Simulation summary

- wurtzite gallium mononitride, defect pair of the F interstitial and an In substitutional on Ga, charge 0, spin 1/2, about C1 symmetry, nucleus: N with 4 Ga at 1.93 to 1.95 Å, 2.77 Å from the atom with the most spin: HSE06 (remark: this charge is never the stable one) a_iso(¹⁴N) 8.85 MHz, ¹⁴N anisotropic hyperfine constant b (A∥ = a + 2b) 2.59 MHz, ¹⁴N quadrupole coupling constant e²qQ/h -0.37 MHz, η_Q 0.22, site spin magnetisation (Voronoi-cell integration) 0.046 electrons, s-projected spin magnetization within the atom's PAW sphere 0.004 electrons
- wurtzite AlN (space group P63mc), Be on Al's site next to Mg on Al's site, charge -1, spin 1/2, about Cs symmetry, nucleus: N with 1 Be at 1.85 Å and 3 Al at 1.87 to 1.88 Å, 2.77 Å from the atom with the most spin: DD-PBE0 on HSE06 geometries a_iso(¹⁴N) 13.0 MHz, ¹⁴N anisotropic hyperfine constant b (A∥ = a + 2b) 6.58 MHz, ¹⁴N quadrupole coupling constant e²qQ/h 1.06 MHz, site spin magnetisation (Voronoi-cell integration) 0.125 electrons
- boron nitride (space group F-43m), defect pair of the H interstitial and an O substitutional on N, charge +1, spin 1/2, about C3v symmetry, nucleus: N with 4 B at 1.51 to 1.57 Å, 2.05 Å from the atom with the most spin, mean of 3 alike: HSE06 (remark: this charge is never the stable one) a_iso(¹⁴N) 2.44 MHz, ¹⁴N anisotropic hyperfine constant b (A∥ = a + 2b) 2.78 MHz, ¹⁴N quadrupole coupling constant e²qQ/h 0.62 MHz, η_Q 0.20, site spin magnetisation (Voronoi-cell integration) 0.037 electrons, s-projected spin magnetization within the atom's PAW sphere 0.001 electrons